At the r2SCAN level, YScAl2 (space group Fm-3m) shows a real relative permittivity (n² − k²) at 633 nm of 1.3 and a dielectric loss factor ε″ at 633 nm wavelength of 31. According to r2SCAN, Ta5Cu4Si4 (space group I4/m) has a DOS at the Fermi level (SOC included) of 0.27 per eV per atom and an atomization energy per atom with SOC of 6.01 eV/atom. At the r²SCAN+rVV10 level, Ba2Eu2BiAsO (space group I4mm) shows an atomic volume of 30.4 A^3/atom. According to r2SCAN, Eu3B2S6 (space group C2/c) has an electron density-of-states effective mass of 0.36 m_0, a conduction-band effective DOS at 300 K of 5.4e+18 per cm³, an energy of the next same-spin conduction band above the lowest conduction band of 0.49 eV, a ΔE from CBM to opposite-spin CBM of 0.57 eV, a hole effective mass mp* of 49 m_0 and a m*_DOS,h of 21 m_0. At the r2SCAN level, Bi2PdO4 (space group I4cm) shows a Bi 6s PDOS at EF (states/eV/Bi atom) of 0.004, a Bi 6p PDOS at EF (states/eV/Bi atom) of 0.075, a Pd 4d PDOS at EF (states/eV/Pd atom) of 0.54 and an O 2p PDOS at EF (states/eV/O atom) of 0.048. At the r2SCAN level, YNiSi2 (space group R-3m) shows a CIE 1976 lightness of 74, an a* of -1, a CIELAB b* (+ yellow, − blue) of 0.00 and a CIELAB chroma of 1. At the HSE06 level, La2MgNbO6 (space group R-3) shows a calculated direct gap Eg^dir of 2.05 eV. At the r2SCAN level, LaCo4B (space group P6/mmm) shows a magnetic moment per atom of 0.71 μB/atom. In experiments on LaCo4B (P6/mmm), the saturation moment per atom is 0.533 μB (CeCo4B type).